{"formula": "gaseous [AlMe2(OiPr)]2", "case": "name: isopropoxodimethylaluminium dimer", "xc": "binary-encounter-Bethe (BEB) theory on G0W0 levels//ωB97X-D3(BJ)", "remark": "not checked against measurements", "total electron impact ionisation cross-section at 70 eV [Å²]": 39.6, "total electron impact ionisation cross-section at 100 eV [Å²]": 38.4, "total electron impact ionisation cross-section at 200 eV [Å²]": 30.2, "total electron impact ionisation cross-section at 500 eV [Å²]": 17.6, "total electron impact ionisation cross-section at 1000 eV [Å²]": 10.6}